Within DFT-r2SCAN, monoclinic Hf$_{2}$ZrPd$_{4}$As$_{4}$ (Pm, No. 6) is found to have an elastic constant (C44) of 55.1 GPa, an elastic constant (C55) of 50.0 GPa, an elastic constant (C66) of 71.5 GPa, an elastic constant (C15) of 0.1 GPa, an elastic constant (C25) of 2.8 GPa and an elastic constant (C35) of 5.1 GPa.

MgBeS2 (Cm) was studied in DFT-r2SCAN, where its elastic constant (C11) equals 137 GPa, its elastic constant (C12) equals 32.6 GPa, its elastic constant (C13) equals 56.9 GPa, its elastic constant (C22) equals 129 GPa, its elastic constant (C23) equals 50.6 GPa and its elastic constant (C33) equals 132 GPa.

WMo6 (I4/mmm) was studied in DFT-r2SCAN, where its elastic constant (C11) equals 502 GPa, its elastic constant (C12) equals 170 GPa, its elastic constant (C13) equals 168 GPa, its elastic constant (C33) equals 504 GPa, its elastic constant (C44) equals 111 GPa and its elastic constant (C66) equals 113 GPa.

monoclinic PdSnSe$_{4}$ (C2/m, No. 12) was studied in r2SCAN+rVV10, where its elastic constant (C44) equals 42.4 GPa, its elastic constant (C55) equals 15.0 GPa, its elastic constant (C66) equals 12.3 GPa, its elastic constant (C15) equals -1.4 GPa, its elastic constant (C25) equals -4.0 GPa and its elastic constant (C35) equals -13.2 GPa.